HSE06 hybrid DFT predicts that BaB2Se4 in Cccm has a computed minimum direct energy gap of 2.67 eV, a computed band-gap energy (incl. SOC) of 2.39 eV and a computed direct band gap with SOC of 2.66 eV.
r2SCAN+rVV10 gives Ba$_4$Fe$_3$Se$_{10}$ in P2$_1$/c, no. 14 an effective mass m$_n$* for electrons 2° away from the a axis of 4.4 m_e, an effective mass of electrons along the crystallographic b axis of 5.2 m_e and an effective electron mass at 2° to the ab-plane normal of 26 m_e.